First-principles data

PW91 run on Al2Ga3InN6 (P3m1, trigonal), neutral vacant Ga site (Va_Ga) (site 3 of 3), 36-atom simulation cell (remark: doubtful: the moment doesn't fit the electron count, so bands are partly filled on this k-mesh) finished: cell spin magnetic moment = 2.84 μ_B, max. atomic spin moment ms = 0.608 μ_B
LAK run on CdHgTe2 (P3m1, trigonal), (11-20) facet, thickness t = 4.6 Å (remark: doubtful: it includes the strain energy of another functional's geometry) finished: γ_surf = 0.16 J/m^2
PBE run on Fe3Pt, (111) film, about 9 Å thick, with Ni for the outermost Fe finished: work function = 4.94 eV
MACE-MPA-0+D3(BJ) (machine-learned potential) run on HfSnSi2O8 (I-4m2), neutral Si vacancy (site 2 of 2), 36-atom cell, from the pure elements finished: E_f = 14.29 eV